First-principles data

r2SCAN run on monoclinic Ca2AuSn2 (No. 12) finished: bulk modulus = 55 GPa
r2SCAN run on triclinic Ag6In2Sn (No. 2) finished: resistivity times mean free path along worst axis = 16.9 ×10⁻¹⁶ Ω m²